## RbPrCdS3 (P63mc)
r2SCAN results
r2SCAN electronic dielectric constant: 4.78

## ScNb₂MoC₃H (R3m)
r2SCAN results
magnetic moment: 0.00 μ_B/atom